Q: What does r2SCAN molecular dynamics give for the recoil ejection of SiF2(OH) from the surface of α-cristobalite SiO2(101) with 4.9 F per nm², then modified (added HF: 3.7 per nm²) (kick along the outward normal to the group SiF2(OH) as a whole, which has 1 Si-O bond to the surface and whose Si lies 1.03 Å below the highest atom, 1.63 nm² cell at 0 K, one trajectory after a recoil of 13.49 eV)?
A: The restoring force on SiF₂(OH) at 124.43 fs is 0.24 eV/Å.